DFT results

- L12 ZrPt₃(111) surface, 9.2 Å film: TASK (remark: doubtful) density of states within about 0.2 eV of the Fermi level 0.432 states/eV per atom
- La₆TiNbBi₁₀ (space group P3̄1m): r2SCAN meta-GGA formation energy -0.89 eV/atom